According to r²SCAN, CrF₄ (P4₁2₁2, No. 92) has a density of 3.59 g/cm³ and a cohesive energy of 4.10 eV/atom. Measurements on CrF4 (amorphous) find a density of 2.89 g/cm³. According to r2SCAN+U, LiMnBO3 (P-1) has a density of 3.28 g/cm³ and an energy above competing phases of 5 meV/atom. At the optB86b-vdW level, KSnAs (P6₃mc, No. 186) shows a density of 4.11 g/cm³. At the r²SCAN level, BaB₂O₄ (R3c, No. 161) shows a density of 3.83 g/cm³ and a cohesive energy of 6.58 eV/atom. As measured, it has a density of 3.74 g/cm³. At the PBE level, Li2EuSb2 (P4/nmm) shows a density of 5.66 g/cm³, an energy above competing phases of 32 meV/atom, a cohesive energy of 2.87 eV/atom and a states at Fermi level of 0.63 per eV per atom. According to r2SCAN+rVV10, NaNb₃Se₆ (P6̄2m, No. 189) has a density of 5.37 g/cm³, an energy above competing phases of 7 meV/atom, a cohesive energy of 4.87 eV/atom and a states at Fermi level of 0.68 per eV per atom. At the r²SCAN level, CsAsTeO₆ (P4₁22, No. 91) shows a density of 5.95 g/cm³, an energy above competing phases of 35 meV/atom and a cohesive energy of 3.91 eV/atom. At the r²SCAN level, Ca(O₂)₂ (P4₂/mnm, No. 136) shows a density of 2.30 g/cm³, an energy above competing phases of 143 meV/atom and a cohesive energy of 3.85 eV/atom.